First-principles data

Calculations on the reaction O-SiMe2(NMe2)* + O3 → O-SiMe(NMe2)(CH2-OOOH)* (oxidant's insertion; following O-H* + SiMe2(NMe2)2 → O-SiMe2(NMe2)* + HNMe2; the grafted Si is bonded to one O of the surface) on low-cristobalite SiO₂(101) with 4.9 single silanol groups per square nanometre (cell cross-section 1.63 nm² parallel to the surface) with transition-state theory on r2SCAN+rVV10 (remark: not checked against measurements; one determinant describes ozone poorly) yield a log10 of the number of barrier crossings per second per free site from the gas at 1 Torr, 100 °C of -2.2, a log10 of the number of barrier crossings per second per free site from the gas at 1 Torr, 200 °C of -1.2, a log10 of the number of barrier crossings per second per free site from the gas at 1 Torr, 300 °C of -0.6 and a log10 of the number of barrier crossings per second per free site from the gas at 1 Torr, 400 °C of -0.1.